DFT results

According to DD-RSH-CAM, a bromine substitutional on arsenic in CuAu-I Ga$_{0.5}$Al$_{0.5}$As (chemically ordered alloy) (remark: a charge may not be stable) has a lowest stable charge of -2 e.